DFT results

crystal	space group	case	method	remark	computed band gap [eV]
cubic MgTaIrZn	F-43m, no. 216	(110) slab, 17.7 Å film	HISS	-	0.00
Zr3Ag5	P4/mmm	(110) surface, 4.7 Å film	HISS	-	0.00
BaAu4As2	-	(100) slab, about 12 Å thick (on the ordered crystal's own axes), with Ag for the outermost Au	HSE06	-	0.00
tetragonal Y2HfP3	I4/mmm, no. 139	(110) slab, 13.6 Å film	rMS-RPBEl	-	0.00
orthorhombic Mg2LaPt	Cmcm, no. 63	(010) slab, 5.2 Å film	rev-vdW-DF2	-	0.00
monoclinic SrScCuTe3	P2_1/m, no. 11	(010) slab, 8.4 Å film	r²SCAN	-	1.53
Nb2Cu	-	(001) slab, about 9 Å thick, with V for the outermost Nb	HISS	-	0.00
orthorhombic ordered Sr0.5Ca2.5Sn5	Amm2, no. 38	-	LAK	-	0.00
orthorhombic Hf2ZrCoCu2Al3	Amm2, no. 38	(010) slab, 22.3 Å film	r²SCAN	-	0.00
Ti5PtZn2	I4/mmm	-	HSE06	-	0.00
trigonal Ba3FeSb2O6	P-3m1, no. 164	(10-10) slab, 15.0 Å film	HSE06	not the ground state	0.00
monoclinic ordered PtS0.75Se1.25	Pm, no. 6	2D slab, 2 layers	HSE06+D3	-	1.19
Cd2OTe	I-42d	(110) surface, 8.2 Å film	HSE06	-	1.38
NaZnCdInS4	Cm	-	HSE06	-	2.41
monoclinic Ba2In3Bi2	C2/m, no. 12	(100) slab, 5.8 Å film	HSE06	-	0.00
orthorhombic SnGe2Se2Te	Cmc2_1, no. 36	(110) slab, 5.7 Å film	PBEsol	-	0.78